Ir2Si3S3 (R-3) by hybrid DFT (HSE06) => calculated band gap 1.76 eV
ordered K0.5Na0.5Li2Sb (R-3m) by hybrid DFT (HSE06) => calculated band gap 1.59 eV
Zr2AlC MAX phase by DFT (r2SCAN) => calculated band gap 0.00 eV
Sb4(AsN2)(N3)11 (P1) by r2SCAN+rVV10 => calculated band gap 1.72 eV